DFT results

compound; symmetry; case; method; remark; result
Mo-Ni compound MoNi; Pmma; lattice parameters set to MoRh values; r2SCAN; doubtful; Fermi velocity averaged over the Fermi surface 2.981 10⁵ m/s
niobium ruthenium silicide NbRuSi; P-6m2; +1% biaxial strain parallel to (10-10); MS1; -; volume 14.9 A^3/atom
Ca3AlO4F; I4/mcm; -; r2SCAN; -; electron band mass 0.49 m0
palladium nickel silicide Pd2NiSi6; P-3m1; -; rSCAN; -; computed E_g 0.00 eV